AM05 predicts that Co4InTl (P-6m2) (at 6 GPa) has a DOS within ~0.2 eV of E$_F$ of 1.755 states/eV per atom, a spin polarization ratio near the Fermi energy of -67.09 % and a largest atomic spin magnetic moment of 1.307 μ_B.